Relaxed structures from a DFT study of Au at the coincidence interface of Mo(001) with TiN(001)

They can include metastable forms and reference structures, such as a clean host or a free molecule. Learned potentials proposed many of the starting structures, and made any amorphous part.

A periodic cell (AuMo73N36Ti36), relaxed in r2SCAN with the first 26 atoms held:
146
Lattice="6.3013 6.3013 0 -6.3013 6.3013 0 -0.3913 -0.3913 23.6406" pbc="T T T"
Ti 0.128 2.231 19.224
N -2.032 6.373 19.151
Ti 2.118 4.221 19.257
N -4.114 4.291 19.339
Ti 0.077 6.375 19.267
Ti -2.03 8.482 19.267
Ti 2.101 8.51 19.252
Ti 0.106 10.506 19.252
Ti -2.035 4.213 19.351
N 0.045 4.298 19.352
N 4.235 4.281 19.358
N 2.178 6.338 19.358
Ti -4.191 6.37 19.351
Ti 4.269 6.372 19.354
N 0.043 8.448 19.354
N -4.107 8.45 19.352
N 0.029 0.049 19.465
N -2.054 2.132 19.465
Mo -3.588 4.816 21.495
Mo -0.289 4.812 21.5
Mo 2.977 5.08 21.509
Mo -3.592 8.115 21.5
Mo -0.277 8.128 21.508
Mo -0.518 1.585 21.584
Mo 3.044 7.966 21.555
Mo -0.438 11.449 21.555
Mo 0.067 2.171 0.992
Mo -3.089 5.317 0.981
Mo 0.054 5.32 0.973
Mo 3.194 5.297 0.982
Mo -3.083 8.458 0.975
Mo 0.048 8.453 0.978
Mo 3.19 8.469 0.995
Mo 0.064 11.596 0.996
Mo -1.521 3.743 2.53
Mo 1.633 3.736 2.521
Mo -4.662 6.884 2.529
Mo -1.518 6.886 2.506
Mo 1.624 6.883 2.524
Mo -1.521 10.029 2.524
Mo 1.629 10.034 2.533
Mo 4.78 6.883 2.577
Mo 0.056 2.161 4.12
Mo -3.095 5.309 4.14
Mo 0.055 5.319 4.131
Mo 3.204 5.307 4.14
Mo -3.087 8.46 4.133
Mo 3.197 8.461 4.141
Mo 0.056 11.601 4.139
Mo 0.053 8.459 4.155
Mo -1.528 3.741 5.676
Mo 1.638 3.743 5.674
Mo -4.665 6.877 5.675
Mo -1.519 6.887 5.695
Mo 1.63 6.886 5.698
Mo 4.771 6.876 5.691
Mo -1.519 10.036 5.699
Mo 1.627 10.033 5.701
Mo 0.056 2.16 7.194
Mo -3.094 5.31 7.285
Mo 0.056 5.35 7.285
Mo 3.205 5.307 7.282
Mo -3.055 8.461 7.285
Mo 0.054 8.459 7.31
Mo 3.167 8.46 7.284
Mo 0.056 11.572 7.285
Mo -1.398 3.616 8.745
Mo 1.513 3.616 8.748
Mo -4.79 7.005 8.746
Mo 4.903 7.006 8.751
Mo -1.62 6.786 8.859
Mo 1.731 6.784 8.858
Mo -1.621 10.137 8.861
Mo 1.734 10.135 8.857
Au 0.056 8.461 10.225
Mo 0.057 2.157 10.574
Mo 0.061 5.661 10.621
Mo -2.747 8.463 10.617
Mo 2.852 8.46 10.626
Mo 0.058 11.257 10.625
Mo -2.176 4.386 11.002
Mo 2.288 4.393 11.003
Mo -4.019 6.23 11.003
Mo 4.133 6.235 11.01
N 0.058 6.333 12.803
N -2.072 8.462 12.801
Ti 0.058 8.463 12.83
N 2.187 8.46 12.817
N 0.056 10.592 12.819
N 0.055 2.158 12.896
Ti 0.056 0.112 12.975
Ti -1.992 2.16 12.975
Ti 2.106 2.163 12.978
Ti -4.201 4.203 13.005
Ti 0.06 4.208 12.976
N -2.045 4.262 13.022
N 2.16 4.263 13.03
N -4.143 6.36 13.023
Ti -1.986 6.419 12.991
Ti 2.102 6.417 13.004
N 4.258 6.361 13.037
Ti -1.988 10.507 13.002
Ti -2.042 4.257 15.047
Ti -4.148 6.362 15.047
N -2.045 6.36 15.04
Ti 0.06 6.37 15.037
Ti -2.032 8.466 15.037
N 0.059 8.463 15.006
N -2.05 2.16 15.088
Ti 0.057 2.16 15.126
N -4.141 4.264 15.07
N 0.056 4.268 15.075
Ti 2.156 4.259 15.067
N 4.259 4.264 15.071
N -6.244 6.355 15.089
N 2.161 6.363 15.071
Ti 4.262 6.364 15.068
N -4.137 8.46 15.075
Ti 2.148 8.463 15.061
Ti 0.057 10.553 15.061
Ti 0.04 0.058 17.25
Ti -2.046 2.143 17.25
N 0.056 2.161 17.191
N -2.045 4.25 17.206
Ti -4.126 4.279 17.184
Ti 0.039 4.282 17.2
N 2.159 4.263 17.184
Ti 4.258 4.289 17.204
N -4.155 6.361 17.207
Ti -2.05 6.354 17.187
N 0.065 6.363 17.177
Ti 2.184 6.362 17.203
N 4.262 6.366 17.227
Ti -4.124 8.443 17.2
N -2.042 8.47 17.177
Ti 0.046 8.451 17.166
N 2.16 8.464 17.18
N 0.059 10.564 17.18
Mo -1.912 6.493 22.944
Mo 1.241 3.344 22.991
Mo -1.909 3.367 23.029
Mo -5.039 6.495 23.027
Mo 1.221 6.498 22.987
Mo -1.906 9.627 22.988
Mo 1.231 9.634 22.997
Mo 4.384 6.488 23.177

A periodic cell (AuMo73N36Ti36), relaxed in r2SCAN with the first 26 atoms held:
146
Lattice="6.3013 6.3013 0 -6.3013 6.3013 0 -0.3913 -0.3913 23.6406" pbc="T T T"
Ti 0.128 2.231 19.224
N -2.032 6.373 19.151
Ti 2.118 4.221 19.257
N -4.114 4.291 19.339
Ti 0.077 6.375 19.267
Ti -2.03 8.482 19.267
Ti 2.101 8.51 19.252
Ti 0.106 10.506 19.252
Ti -2.035 4.213 19.351
N 0.045 4.298 19.352
N 4.235 4.281 19.358
N 2.178 6.338 19.358
Ti -4.191 6.37 19.351
Ti 4.269 6.372 19.354
N 0.043 8.448 19.354
N -4.107 8.45 19.352
N 0.029 0.049 19.465
N -2.054 2.132 19.465
Mo -3.588 4.816 21.495
Mo -0.289 4.812 21.5
Mo 2.977 5.08 21.509
Mo -3.592 8.115 21.5
Mo -0.277 8.128 21.508
Mo -0.518 1.585 21.584
Mo 3.044 7.966 21.555
Mo -0.438 11.449 21.555
Mo 0.068 2.147 0.984
Mo -3.088 5.295 0.97
Mo 0.055 5.299 0.968
Mo 3.194 5.274 0.971
Mo -3.082 8.434 0.967
Mo 0.048 8.428 0.968
Mo 3.19 8.444 0.989
Mo 0.065 11.572 0.986
Mo -1.522 3.709 2.518
Mo 1.634 3.701 2.51
Mo -4.663 6.848 2.517
Mo 1.625 6.848 2.517
Mo -1.518 6.852 2.5
Mo -1.52 9.993 2.515
Mo 1.629 9.999 2.524
Mo 4.78 6.848 2.565
Mo 0.057 2.117 4.098
Mo -3.096 5.264 4.117
Mo 0.055 5.271 4.13
Mo 3.205 5.261 4.117
Mo -3.087 8.414 4.119
Mo 0.054 8.412 4.128
Mo 3.197 8.415 4.128
Mo 0.057 11.556 4.124
Mo -1.528 3.687 5.654
Mo 1.64 3.688 5.653
Mo -4.667 6.822 5.652
Mo -1.522 6.823 5.683
Mo 1.633 6.822 5.686
Mo 4.774 6.821 5.667
Mo -1.519 9.982 5.68
Mo 1.629 9.979 5.683
Mo 0.056 2.091 7.163
Mo -3.102 5.246 7.267
Mo 3.213 5.244 7.263
Mo 0.056 5.27 7.272
Mo -3.052 8.395 7.26
Mo 0.053 8.382 7.258
Mo 3.163 8.395 7.26
Mo 0.056 11.495 7.259
Mo -1.459 3.505 8.707
Mo 1.572 3.503 8.71
Mo -4.811 6.924 8.724
Mo 4.924 6.925 8.729
Mo -1.679 6.707 8.843
Mo 1.791 6.704 8.841
Mo -1.558 10.02 8.858
Mo 1.669 10.016 8.857
Mo 0.057 8.217 10.026
Au 0.056 5.205 10.334
Mo 0.055 2.07 10.506
Mo -2.627 8.449 10.699
Mo 2.745 8.443 10.696
Mo 0.059 11.051 10.714
Mo -2.395 4.358 10.945
Mo 2.511 4.363 10.947
Mo -4.086 6.232 11.008
Mo 4.202 6.234 11.015
Ti 0.061 8.503 12.704
N 0.056 2.198 12.864
Ti 0.062 4.302 12.947
N -2.06 8.471 12.856
N 2.179 8.469 12.869
N 0.058 10.589 12.878
Ti 0.057 0.136 12.994
Ti -1.978 2.188 12.984
Ti 2.092 2.191 12.987
Ti -4.184 4.218 13.024
N -2.041 4.293 12.976
N 2.16 4.294 12.985
N -4.153 6.382 13.027
Ti -1.946 6.417 12.979
N 0.06 6.423 13.035
Ti 2.069 6.417 12.987
N 4.27 6.382 13.04
Ti -2.002 10.524 13.023
Ti -2.031 4.277 15.031
Ti -4.153 6.381 15.047
N -2.046 6.376 15.041
Ti -2.021 8.473 15.043
N 0.06 8.487 15.041
N 0.059 0.072 15.096
N -2.05 2.18 15.084
Ti 0.058 2.183 15.115
N 2.168 2.179 15.071
N -4.134 4.277 15.08
N 0.058 4.285 15.059
Ti 2.148 4.28 15.05
N 4.254 4.278 15.081
Ti 0.063 6.403 15.103
N 2.164 6.379 15.07
Ti 4.268 6.385 15.067
Ti 2.139 8.472 15.068
Ti 0.059 10.561 15.081
Ti 0.04 0.066 17.246
Ti -2.046 2.153 17.242
N 0.056 2.169 17.188
Ti -4.122 4.288 17.188
N -2.043 4.257 17.204
Ti 0.039 4.286 17.201
N 2.158 4.271 17.182
Ti 4.258 4.298 17.203
N -4.155 6.37 17.209
Ti -2.055 6.361 17.193
N 0.065 6.374 17.206
Ti 2.19 6.369 17.212
N 4.264 6.376 17.229
Ti -4.124 8.455 17.192
N -2.042 8.478 17.183
Ti 0.046 8.461 17.205
N 2.162 8.471 17.185
N 0.059 10.574 17.186
Mo -1.912 6.48 22.941
Mo 1.239 3.333 22.985
Mo -1.908 3.358 23.024
Mo -5.037 6.484 23.022
Mo 1.221 6.485 22.982
Mo -1.907 9.615 22.983
Mo 1.233 9.622 22.993
Mo 4.383 6.476 23.172

A periodic cell (AuMo73N36Ti36), relaxed in r2SCAN with the first 26 atoms held:
146
Lattice="6.3013 6.3013 0 -6.3013 6.3013 0 -0.3913 -0.3913 23.6406" pbc="T T T"
Ti 0.128 2.231 19.224
N -2.032 6.373 19.151
Ti 2.118 4.221 19.257
N -4.114 4.291 19.339
Ti 0.077 6.375 19.267
Ti -2.03 8.482 19.267
Ti 2.101 8.51 19.252
Ti 0.106 10.506 19.252
Ti -2.035 4.213 19.351
N 0.045 4.298 19.352
N 4.235 4.281 19.358
N 2.178 6.338 19.358
Ti -4.191 6.37 19.351
Ti 4.269 6.372 19.354
N 0.043 8.448 19.354
N -4.107 8.45 19.352
N 0.029 0.049 19.465
N -2.054 2.132 19.465
Mo -3.588 4.816 21.495
Mo -0.289 4.812 21.5
Mo 2.977 5.08 21.509
Mo -3.592 8.115 21.5
Mo -0.277 8.128 21.508
Mo -0.518 1.585 21.584
Mo 3.044 7.966 21.555
Mo -0.438 11.449 21.555
Mo 0.093 2.172 0.983
Mo -3.064 5.319 0.97
Mo 0.078 5.322 0.967
Mo 3.217 5.297 0.973
Mo -3.057 8.459 0.966
Mo 0.074 8.453 0.969
Mo 3.214 8.47 0.992
Mo 0.089 11.597 0.989
Mo -1.485 3.746 2.519
Mo 1.669 3.737 2.509
Mo -4.626 6.885 2.518
Mo -1.482 6.888 2.499
Mo 1.66 6.885 2.517
Mo -1.484 10.03 2.517
Mo 1.666 10.037 2.526
Mo 4.817 6.884 2.566
Mo 0.103 2.163 4.098
Mo -3.047 5.313 4.117
Mo 0.103 5.321 4.119
Mo 3.252 5.308 4.117
Mo -3.04 8.461 4.117
Mo 0.103 8.461 4.13
Mo 3.246 8.463 4.14
Mo 0.104 11.603 4.127
Mo -1.471 3.744 5.654
Mo 1.694 3.741 5.651
Mo -4.609 6.881 5.652
Mo -1.464 6.887 5.678
Mo 1.695 6.884 5.687
Mo 4.827 6.876 5.67
Mo -1.464 10.037 5.68
Mo 1.693 10.037 5.69
Mo 0.126 2.161 7.162
Mo -3.027 5.32 7.267
Mo 3.271 5.301 7.263
Mo 0.122 5.355 7.26
Mo -2.976 8.463 7.26
Mo 0.13 8.461 7.259
Mo 3.248 8.461 7.272
Mo 0.123 11.571 7.26
Mo 1.592 3.595 8.725
Mo -1.287 3.674 8.708
Mo 5.017 6.948 8.712
Mo -4.708 7.03 8.723
Mo 1.812 6.721 8.842
Mo 1.817 10.205 8.842
Mo -1.495 6.851 8.864
Mo -1.502 10.077 8.86
Mo 0.311 8.464 10.02
Au 3.307 8.459 10.331
Mo 0.137 2.156 10.509
Mo 0.081 5.771 10.695
Mo -2.548 8.469 10.701
Mo 0.072 11.148 10.702
Mo -2.147 4.606 10.944
Mo 2.288 4.322 11.009
Mo 4.16 6.016 10.956
Mo -4.018 6.301 11.007
Ti 0.022 8.465 12.697
Ti -2.088 2.162 12.94
N 0.015 2.159 12.867
N 0.051 6.344 12.852
N -2.067 8.464 12.859
N 0.049 10.582 12.87
Ti 0.029 0.127 12.984
Ti 2.083 2.163 12.996
Ti -4.198 4.169 12.989
Ti 0.032 4.194 12.986
N -2.074 4.261 12.975
N 2.139 4.253 13.036
N -4.164 6.372 13.027
Ti -1.999 6.405 13.01
N 4.228 6.364 12.991
Ti 2.105 6.454 12.99
Ti -2.001 10.524 13.023
N 2.102 8.46 13.053
Ti -2.062 4.248 15.029
Ti -4.166 6.367 15.046
Ti 0.051 6.382 15.043
Ti 4.242 6.374 15.05
N 0.035 8.464 15.043
N 0.039 0.053 15.085
N -2.066 2.161 15.072
Ti 0.038 2.162 15.115
N 2.148 2.159 15.081
N -4.157 4.266 15.07
N 0.037 4.271 15.072
Ti 2.135 4.254 15.066
N 4.246 4.272 15.081
N -2.058 6.354 15.05
N 2.145 6.361 15.07
Ti -2.039 8.466 15.056
Ti 2.116 8.465 15.123
Ti 0.05 10.544 15.067
Ti 0.03 0.059 17.242
N 0.047 2.161 17.188
N -2.053 4.249 17.204
Ti -4.132 4.284 17.193
Ti 0.027 4.28 17.193
N 2.15 4.263 17.187
Ti 4.251 4.291 17.203
N -4.164 6.361 17.21
Ti -2.06 6.353 17.188
N 0.058 6.362 17.183
Ti 2.179 6.361 17.21
N 4.255 6.368 17.223
Ti -4.132 8.442 17.197
N -2.05 8.47 17.183
Ti 0.034 8.451 17.205
N 2.15 8.463 17.209
N 0.05 10.566 17.185
Ti -2.052 2.144 17.252
Mo -1.9 6.494 22.942
Mo 1.256 3.347 22.986
Mo -1.897 3.368 23.023
Mo -5.027 6.497 23.021
Mo 1.232 6.499 22.984
Mo -1.894 9.628 22.985
Mo 1.245 9.636 22.996
Mo 4.393 6.488 23.172

A periodic cell (AuMo73N36Ti36), relaxed in r2SCAN with the first 26 atoms held:
146
Lattice="6.3013 6.3013 0 -6.3013 6.3013 0 -0.3913 -0.3913 23.6406" pbc="T T T"
Ti 0.128 2.231 19.224
N -2.032 6.373 19.151
Ti 2.118 4.221 19.257
N -4.114 4.291 19.339
Ti 0.077 6.375 19.267
Ti -2.03 8.482 19.267
Ti 2.101 8.51 19.252
Ti 0.106 10.506 19.252
Ti -2.035 4.213 19.351
N 0.045 4.298 19.352
N 4.235 4.281 19.358
N 2.178 6.338 19.358
Ti -4.191 6.37 19.351
Ti 4.269 6.372 19.354
N 0.043 8.448 19.354
N -4.107 8.45 19.352
N 0.029 0.049 19.465
N -2.054 2.132 19.465
Mo -3.588 4.816 21.495
Mo -0.289 4.812 21.5
Mo 2.977 5.08 21.509
Mo -3.592 8.115 21.5
Mo -0.277 8.128 21.508
Mo -0.518 1.585 21.584
Mo 3.044 7.966 21.555
Mo -0.438 11.449 21.555
Mo 0.065 2.174 0.981
Mo -3.09 5.319 0.968
Mo 0.053 5.324 0.964
Mo 3.191 5.299 0.97
Mo -3.084 8.461 0.964
Mo 0.045 8.455 0.967
Mo 3.188 8.47 0.986
Mo 0.062 11.597 0.985
Mo -1.523 3.746 2.513
Mo 1.63 3.74 2.507
Mo -4.665 6.886 2.504
Mo -1.519 6.89 2.494
Mo 1.622 6.886 2.515
Mo -1.524 10.032 2.508
Mo 1.626 10.035 2.52
Mo 4.778 6.886 2.562
Mo 0.053 2.165 4.098
Mo -3.096 5.311 4.112
Mo 0.05 5.322 4.116
Mo 3.197 5.315 4.114
Mo -3.091 8.467 4.112
Mo 0.052 8.461 4.127
Mo 3.193 8.466 4.126
Mo 0.051 11.605 4.12
Mo -1.529 3.742 5.646
Mo -4.669 6.882 5.623
Mo 1.638 3.747 5.651
Mo -1.526 6.888 5.666
Mo 1.629 6.888 5.685
Mo 4.767 6.877 5.667
Mo -1.524 10.041 5.668
Mo 1.628 10.039 5.673
Mo 0.039 2.178 7.172
Mo 3.194 5.32 7.247
Mo -3.085 5.302 7.251
Mo 0.049 5.357 7.271
Mo -3.082 8.448 7.259
Mo 0.047 8.466 7.262
Mo 3.16 8.466 7.272
Mo 0.068 11.6 7.258
Mo -4.766 6.982 8.625
Mo -1.423 3.642 8.733
Mo 1.505 3.606 8.743
Mo 4.914 7.013 8.748
Mo -1.598 6.806 8.831
Mo -1.623 10.144 8.785
Mo 1.713 10.116 8.827
Mo 1.747 6.77 8.877
Mo 0.112 8.404 10.04
Mo -0.017 2.225 10.522
Mo 0.026 5.705 10.649
Mo 2.812 8.499 10.649
Mo -2.449 8.653 10.749
Mo -0.121 10.97 10.749
Mo -2.18 4.392 10.963
Mo 2.305 4.377 10.995
Mo 4.145 6.213 11
Au -4.124 6.352 10.952
Ti 0.066 8.461 12.649
N 0.051 6.339 12.846
N 0.061 2.151 12.873
N -2.049 8.457 12.887
N 2.182 8.468 12.862
N 0.062 10.571 12.9
Ti 0.083 0.103 12.988
Ti 2.112 2.136 12.996
Ti -1.984 2.17 12.963
Ti 0.05 4.199 12.968
Ti -4.187 4.258 13.01
N -2.054 4.273 13.014
N 2.148 4.267 13.031
Ti -2.037 6.405 12.998
Ti 2.101 6.421 13.001
N 4.255 6.373 13.036
Ti -1.997 10.519 13.003
N -4.149 6.364 13.162
Ti -2.046 4.26 15.047
N -2.036 6.36 15.046
Ti 0.063 6.376 15.045
Ti -2.021 8.466 15.04
N 0.063 8.46 15.026
N 0.052 0.053 15.096
N -2.05 2.163 15.085
Ti 0.058 2.161 15.11
N -4.141 4.255 15.074
N 0.055 4.269 15.073
Ti 2.154 4.262 15.067
N 4.261 4.263 15.082
Ti -4.14 6.353 15.137
N 2.159 6.365 15.068
Ti 4.257 6.368 15.069
N -4.135 8.466 15.082
Ti 2.144 8.462 15.071
Ti 0.057 10.543 15.063
N 0.056 2.161 17.191
N -2.042 4.247 17.21
Ti -4.122 4.271 17.198
Ti 0.038 4.281 17.2
N 2.158 4.263 17.185
Ti 4.259 4.292 17.22
N -4.155 6.361 17.235
Ti -2.041 6.353 17.196
N 0.067 6.365 17.183
Ti 2.185 6.363 17.199
N 4.262 6.367 17.226
Ti -4.122 8.448 17.201
Ti 0.048 8.449 17.203
N -2.037 8.471 17.183
N 2.159 8.461 17.183
N 0.059 10.56 17.185
Ti 0.033 0.057 17.254
Ti -2.047 2.142 17.25
Mo -1.915 6.493 22.938
Mo 1.241 3.346 22.984
Mo -1.911 3.369 23.02
Mo -5.039 6.497 23.018
Mo 1.221 6.499 22.983
Mo -1.907 9.628 22.982
Mo 1.231 9.638 22.991
Mo 4.381 6.488 23.17

A periodic cell (AuMo73N36Ti36), relaxed in r2SCAN with the first 26 atoms held:
146
Lattice="6.3013 6.3013 0 -6.3013 6.3013 0 -0.3913 -0.3913 23.6406" pbc="T T T"
Ti 0.128 2.231 19.224
N -2.032 6.373 19.151
Ti 2.118 4.221 19.257
N -4.114 4.291 19.339
Ti 0.077 6.375 19.267
Ti -2.03 8.482 19.267
Ti 2.101 8.51 19.252
Ti 0.106 10.506 19.252
Ti -2.035 4.213 19.351
N 0.045 4.298 19.352
N 4.235 4.281 19.358
N 2.178 6.338 19.358
Ti -4.191 6.37 19.351
Ti 4.269 6.372 19.354
N 0.043 8.448 19.354
N -4.107 8.45 19.352
N 0.029 0.049 19.465
N -2.054 2.132 19.465
Mo -3.588 4.816 21.495
Mo -0.289 4.812 21.5
Mo 2.977 5.08 21.509
Mo -3.592 8.115 21.5
Mo -0.277 8.128 21.508
Mo -0.518 1.585 21.584
Mo 3.044 7.966 21.555
Mo -0.438 11.449 21.555
Mo 0.068 2.171 0.979
Mo -3.087 5.318 0.973
Mo 0.055 5.322 0.967
Mo 3.194 5.296 0.974
Mo -3.081 8.458 0.969
Mo 0.049 8.452 0.968
Mo 3.191 8.469 0.99
Mo 0.065 11.595 0.989
Mo -1.521 3.745 2.516
Mo 1.636 3.738 2.507
Mo -4.66 6.881 2.516
Mo -1.517 6.886 2.503
Mo 1.624 6.884 2.521
Mo -1.519 10.027 2.52
Mo 1.631 10.034 2.529
Mo 4.779 6.881 2.564
Mo 0.058 2.161 4.09
Mo -3.093 5.309 4.125
Mo 0.057 5.321 4.116
Mo 3.206 5.307 4.126
Mo -3.083 8.46 4.117
Mo 0.056 8.459 4.129
Mo 3.196 8.461 4.125
Mo 0.058 11.599 4.125
Mo -1.528 3.744 5.65
Mo 1.643 3.745 5.645
Mo -4.66 6.874 5.649
Mo -1.521 6.882 5.69
Mo 1.637 6.881 5.692
Mo 4.77 6.872 5.667
Mo -1.521 10.039 5.693
Mo 1.634 10.037 5.695
Mo 0.059 2.16 7.124
Mo 0.056 8.458 7.246
Mo -3.091 5.311 7.28
Mo 0.058 5.339 7.275
Mo 3.209 5.308 7.276
Mo -3.063 8.461 7.274
Mo 3.18 8.459 7.274
Mo 0.057 11.582 7.275
Mo -1.375 3.59 8.7
Mo 1.495 3.596 8.694
Mo -4.812 7.025 8.697
Mo 4.928 7.03 8.706
Mo -1.608 6.796 8.868
Mo 1.725 6.791 8.864
Mo -1.612 10.128 8.866
Mo 1.728 10.128 8.86
Mo 0.062 8.465 9.988
Mo 0.062 5.687 10.616
Mo -2.73 8.464 10.605
Mo 2.824 8.458 10.62
Mo 0.057 11.23 10.618
Au 0.081 2.176 10.706
Mo -2.201 4.407 10.976
Mo 2.313 4.42 10.979
Mo -3.996 6.2 10.976
Mo 4.107 6.208 10.985
Ti 0.061 8.462 12.555
N 0.058 6.349 12.825
N -2.055 8.461 12.822
N 2.17 8.458 12.842
N 0.056 10.573 12.842
Ti 0.057 0.12 12.999
Ti -1.982 2.159 13
Ti 2.097 2.161 13.002
Ti -4.205 4.198 13.009
Ti 0.059 4.198 13.003
N -2.044 4.261 13.001
N 2.161 4.262 13.009
N -4.143 6.36 13.001
Ti -1.981 6.423 12.992
Ti 2.099 6.421 13.009
N 4.258 6.36 13.014
Ti -1.982 10.501 13.007
N 0.053 2.155 13.062
Ti -2.039 4.256 15.046
Ti -4.148 6.363 15.046
N -2.045 6.359 15.037
Ti 0.06 6.389 15.043
Ti -2.014 8.464 15.043
N 0.06 8.463 15.035
N -2.057 2.16 15.097
N -4.14 4.263 15.067
N 0.056 4.276 15.084
Ti 2.154 4.255 15.064
N 4.259 4.264 15.068
N -6.244 6.347 15.098
N 2.162 6.361 15.069
Ti 4.265 6.365 15.066
N -4.128 8.459 15.083
Ti 2.131 8.463 15.069
Ti 0.058 10.535 15.069
Ti 0.057 2.159 15.176
Ti 0.042 0.052 17.247
Ti -2.051 2.143 17.246
N 0.056 2.16 17.214
Ti -4.126 4.279 17.177
N -2.045 4.25 17.21
Ti 0.038 4.288 17.198
N 2.16 4.263 17.187
Ti 4.26 4.287 17.196
N -4.154 6.359 17.21
Ti -2.05 6.355 17.184
N 0.066 6.366 17.181
Ti 2.183 6.363 17.196
N 4.261 6.365 17.229
Ti -4.118 8.442 17.197
Ti 0.045 8.449 17.203
N -2.038 8.47 17.181
N 2.158 8.463 17.184
N 0.059 10.562 17.184
Mo -1.913 6.493 22.943
Mo 1.241 3.344 22.985
Mo -1.91 3.368 23.023
Mo -5.037 6.496 23.022
Mo 1.222 6.497 22.986
Mo -1.907 9.628 22.986
Mo 1.232 9.636 22.997
Mo 4.384 6.488 23.172

A slab (AuMo73N36Ti36), relaxed in r2SCAN with the first 26 atoms held:
146
Lattice="6.3013 6.3013 0 -6.3013 6.3013 0 0 0 35.49" pbc="T T F"
Ti 0.128 2.231 12.841
N -2.032 6.373 12.768
Ti 2.118 4.221 12.874
Ti 0.077 6.375 12.884
Ti -2.03 8.482 12.884
Ti 2.101 8.51 12.869
Ti 0.106 10.506 12.869
Ti -2.035 4.213 12.968
N -4.114 4.291 12.956
N 0.045 4.298 12.969
N 4.235 4.281 12.975
N 2.178 6.338 12.975
Ti -4.191 6.37 12.968
Ti 4.269 6.372 12.971
N 0.043 8.448 12.971
N -4.107 8.45 12.969
N 0.029 0.049 13.082
N -2.054 2.132 13.082
Mo -3.588 4.816 15.112
Mo -0.289 4.812 15.117
Mo 2.977 5.08 15.126
Mo -3.592 8.115 15.117
Mo -0.277 8.128 15.126
Mo -0.518 1.585 15.201
Mo 3.044 7.966 15.172
Mo -0.438 11.449 15.172
N 0.052 2.156 6.526
N -2.043 4.259 6.495
N 2.16 4.264 6.509
N -4.146 6.362 6.495
N 0.057 6.361 6.499
N 4.257 6.362 6.512
N -2.044 8.463 6.498
N 2.162 8.458 6.517
N 0.053 10.567 6.518
Ti 0.056 0.06 6.684
Ti -2.044 2.161 6.684
Ti 2.158 2.158 6.675
Ti -4.143 4.262 6.677
Ti 0.054 4.263 6.675
Ti 4.257 4.261 6.679
Ti -2.044 6.361 6.653
Ti 2.158 6.36 6.679
Ti 0.056 8.46 6.673
N -2.045 6.361 8.646
N 0.056 0.06 8.691
N -2.043 2.16 8.691
Ti 0.06 2.164 8.718
N -4.142 4.263 8.68
Ti -2.045 4.257 8.668
N 0.053 4.262 8.674
Ti 2.15 4.254 8.69
N 4.259 4.261 8.679
Ti -4.149 6.361 8.669
Ti 0.061 6.362 8.677
N 2.158 6.362 8.679
Ti 4.259 6.363 8.692
N -4.143 8.458 8.674
Ti -2.043 8.465 8.676
N 0.055 8.46 8.669
Ti 2.152 8.468 8.702
Ti 0.063 10.557 8.701
Ti 0.039 0.058 10.831
Ti -2.046 2.143 10.833
N 0.057 2.161 10.81
N -2.043 4.249 10.832
Ti -4.12 4.285 10.791
Ti 0.038 4.279 10.782
N 2.155 4.259 10.807
Ti 4.254 4.294 10.808
Ti -2.057 6.348 10.798
N -4.156 6.362 10.831
N 0.064 6.363 10.81
Ti 2.19 6.358 10.807
Ti -4.126 8.443 10.782
N -2.042 8.47 10.811
Ti 0.046 8.452 10.77
N 2.159 8.463 10.813
N 0.058 10.563 10.813
N 4.263 6.367 10.853
Mo 1.243 3.348 16.613
Mo -1.914 6.493 16.563
Mo 1.224 6.501 16.613
Mo -1.906 9.63 16.613
Mo 1.232 9.64 16.625
Mo -1.909 3.368 16.654
Mo -5.04 6.499 16.655
Mo 4.384 6.489 16.807
Mo -3.48 4.929 18.233
Mo -0.338 4.934 18.229
Mo 2.803 4.91 18.234
Mo -3.476 8.072 18.23
Mo -0.344 8.066 18.228
Mo 2.796 8.083 18.247
Mo -0.325 11.206 18.248
Mo -0.324 1.783 18.257
Mo 1.24 3.35 19.794
Mo -1.911 3.357 19.805
Mo -5.054 6.499 19.811
Mo -1.91 6.5 19.77
Mo 1.232 6.496 19.793
Mo -1.915 9.641 19.792
Mo 1.238 9.649 19.81
Mo 4.39 6.498 19.854
Mo -0.336 1.777 21.39
Mo -3.486 4.925 21.377
Mo -0.336 4.927 21.38
Mo 2.813 4.924 21.385
Mo -3.485 8.077 21.38
Mo -0.338 8.073 21.376
Mo 2.814 8.076 21.384
Mo -0.334 11.224 21.385
Mo 1.24 3.351 22.937
Mo -1.913 6.502 22.944
Mo -1.914 3.35 22.961
Mo -5.063 6.498 22.981
Mo 1.24 6.508 22.965
Mo 4.39 6.501 22.973
Mo -1.909 9.654 22.957
Mo 1.239 9.651 22.982
Mo -0.342 1.772 24.529
Mo -3.495 4.915 24.513
Mo -0.345 4.942 24.525
Mo 2.823 4.941 24.524
Mo -3.478 8.072 24.529
Mo -0.328 8.084 24.523
Mo 2.805 8.086 24.517
Mo -0.327 11.216 24.516
Mo -1.931 3.348 26.124
Mo 1.239 3.367 26.064
Mo -1.922 6.486 26.118
Mo 4.396 6.49 26.135
Mo -1.89 9.65 26.122
Mo -5.061 6.477 26.151
Mo 1.241 6.541 26.154
Mo 1.243 9.681 26.206
Mo -3.43 4.937 27.546
Mo 2.972 7.976 27.537
Mo -0.384 11.234 27.546
Mo -0.316 1.926 27.596
Mo -0.246 4.903 27.596
Mo 2.729 4.88 27.595
Mo -0.53 7.944 27.551
Mo -3.488 8.226 27.599
Mo 1.241 3.326 28.989
Au -5.058 6.511 29.166
